Formula & Symmetry & Case & Theory & E$_{surf}$ [J m-2] \\
\hline
(100)-oriented ZrFeNiSi$_{2}$ surface & I$\bar{4}$m2 & film 7.4 angstroms in thickness & MACE-MPA-0 (machine-learned potential) & 2.11 \\